DFT results

Crystal & Case & Method & Remark & Shortest adsorbate–surface Zr–O distance [angstrom] & Largest change in Zr–Cl bond distance upon adsorption [angstrom] \\
\hline
adsorbed ZrCl4 on a dried amorphous SiO2 surface having strained, exposed Si atoms and 1.4 free OH groups per nm² & 0.69 intact molecules per nm² & r2SCAN+rVV10 & one small patch, and a learned potential made the glass; the surface is metastable, as it has a lower form; at best metastable, as a reacted form is lower in r2SCAN+rVV10 & 2.35 & 0.066 \\